BrF5 (Cmc21), at 3 GPa by r2SCAN+D3(BJ) → longest F–X distance (X = first-shell neighbor) 1.837 Å, ΔV/V_0 -12.86 %
MoN2F4 (P-1), -1.6% uniaxial strain along [100] by r2SCAN+rVV10 → longest F–X distance (X = first-shell neighbor) 2.064 Å, average lateral strain 0.511 %
B3 Ca5 F1 O9 (Cm, monoclinic), -1.5% strain applied along the [010] axis by DFT-r2SCAN → longest F–X distance (X = first-shell neighbor) 2.451 Å, average lateral strain 0.409 %
F1 La1 O3 Se1 (P-1, triclinic), -1.5% strain applied along the [001] axis by DFT-r2SCAN → longest F–X distance (X = first-shell neighbor) 2.354 Å, average lateral strain 0.205 %
LaGeN2F (Cmcm), -1.6% uniaxial strain along [100] by DFT-HSE06 → longest F–X distance (X = first-shell neighbor) 3.189 Å, average lateral strain 0.281 %
SbF3 (antimony trifluoride) (Ama2, orthorhombic), external pressure of 1 GPa by HSE06+D3 → longest F–X distance (X = first-shell neighbor) 1.976 Å
Br1 Cs1 F2 (Pnnm, orthorhombic), external pressure of 2 GPa by DFT-r2SCAN → longest F–X distance (X = first-shell neighbor) 1.968 Å, ΔV/V_0 -14.53 %
F (fluorine) (Fmmm, orthorhombic), external pressure of 2 GPa by HSE06+D3 (remark: doubtful: two programs disagree under rVV10) → longest F–X distance (X = first-shell neighbor) 1.388 Å, ΔV/V_0 -17.38 %
SeOF2 (seleninyl fluoride) (P21/m, monoclinic), external pressure of 1 GPa by HSE06+D3 → longest F–X distance (X = first-shell neighbor) 1.756 Å, ΔV/V_0 -8.813 %
Br1 F4 I3 Rb4 (Amm2, orthorhombic) by DFT-r2SCAN → longest F–X distance (X = first-shell neighbor) 2.949 Å
CCl2F2 (Fdd2), at 1.5 GPa by r2SCAN+D3(BJ) → longest F–X distance (X = first-shell neighbor) 1.335 Å, ΔV/V_0 -11.75 %
Eu1 F1 Mn1 Sb1 (Pmmn, orthorhombic) by DFT-PBEsol → longest F–X distance (X = first-shell neighbor) 2.489 Å
NaLiAu2F8 (C2/m), +3.6% biaxial strain in the (001) plane by DFT-HSE06 → longest F–X distance (X = first-shell neighbor) 1.934 Å, lattice strain Δd/d_0 of the (001) planes -2.362 %
C2F4 (P21/c), at 2 GPa by HSE06+D3 → longest F–X distance (X = first-shell neighbor) 1.316 Å, ΔV/V_0 -11.60 %
As1 Ba1 F1 (Cmcm, orthorhombic), (001)-plane biaxial strain: -2% by DFT-r2SCAN → longest F–X distance (X = first-shell neighbor) 2.644 Å, lattice strain Δd/d_0 of the (001) planes 0.813 %
Br2 Co1 F2 K2 (C2/m, monoclinic), (001)-plane biaxial strain: -1% by DFT-HSE06 → longest F–X distance (X = first-shell neighbor) 1.920 Å, lattice strain Δd/d_0 of the (001) planes 0.929 %
HgF2 (mercuric fluoride) (Pnma, orthorhombic) by DFT-HSE06 → longest F–X distance (X = first-shell neighbor) 2.508 Å
TlSbF4 (C2), +2% biaxial strain in the (001) plane by DFT-HSE06 → longest F–X distance (X = first-shell neighbor) 2.067 Å
H3BOF4 (P-1), at 6 GPa by r2SCAN+D3(BJ) (remark: doubtful: two programs disagree under rVV10) → longest F–X distance (X = first-shell neighbor) 1.586 Å, ΔV/V_0 -15.93 %